Compound; Case; Theory; Remark; Result
oxygen-vacancy–nitrogen complex near the interface of an amorphous SiO2 film on amorphous InGaZnO4; 6.4 Å into the amorphous InGaZnO4 from interface 1; HISS; "one site in one model; a metastable level in HSE06; the glass itself may hold the carrier; includes a wider rearrangement of the stack; an unsure charge correction; the same calculation in HSE06 missed its lab check"; "transition level above valence band of amorphous InGaZnO4 (+4/+3) 2.94 eV; transition level above valence band of amorphous InGaZnO4 (+3/+2) 2.87 eV"
oxygen-vacancy–sulfur complex near the interface of an amorphous Al2O3 film on amorphous InGaZnO4; 2.0 Å into the amorphous Al2O3 from interface 1; DFT (r2SCAN); "one site in one model; a metastable level in HSE06; the same calculation in HSE06 missed its lab check"; transition level above valence band of amorphous InGaZnO4 (+1/0) 0.43 eV